{"formula": "α-AlF3", "sg": "No. 167", "case": "silver interstitial", "xc": "DD-RSH-CAM", "d_min(Ag–F), q = +3 [Å]": 2.00, "d_min(Ag–F), q = +2 [Å]": 2.07, "d_min(Ag–F), q = +1 [Å]": 2.30, "d_min(Ag–F), q = 0 [Å]": 2.43}